Simulation summary

Cd2ZnTe3 [P3m1] by Stillinger-Weber (force field) => B0 47 GPa
InGa6P2Sb5 [R3m] by GGA-PBEsol => unit-cell parameter a 4.231 angstrom, lattice parameter c 72.81 angstrom, density 5.313 g/cm^3, average nearest-neighbor distance 2.545 angstrom
Co3 Cu2 Ni3 [P-4m2] by r²SCAN => density of electronic states g(E) within roughly 0.2 eV on either side of the Fermi level 0.929 states/eV per atom, spin polarization ratio near the Fermi energy -69.58 %, largest atomic spin magnetic moment 1.970 μ_B
Ba1 Be1 Te2 [R-3m] by revPBE => ΔEf -0.63 eV atom⁻¹
Co1 Ni3 Si4 [R3] by GGA-PBEsol => V/N 11.0 A^3/atom
P2 Pd1 Zr1 [P4/nmm] by GGA-PBE => V/N 16.1 A^3/atom
Ag1 Al1 Pt2 W12 [P2/m] by MACE-MPA-0 (machine-learned potential) => V/N 15.7 A^3/atom
Ge1 Ir3 Ni1 Si3 [Pm] by SevenNet-l3i5 (machine-learned potential) => ΔEf -0.57 eV atom⁻¹